Formula  Space group  Case  Method  Orientationally averaged effective hole mass (harmonic average) [mₑ]
RbScHf2O6  Amm2  at 7.5 GPa  r2SCAN  1.714